Calculated properties

According to HSE, S-decorated O vacancy near the interface of amorphous Al2O3 on amorphous InGa3Zn2O8 (0.3 Å into the amorphous InGa3Zn2O8 from interface 1) (remark: one site in one model; this method missed its lab check) has an isotropic O-17 hyperfine coupling constant of the atom with the largest spin density, charge state +1 of -68.9 MHz.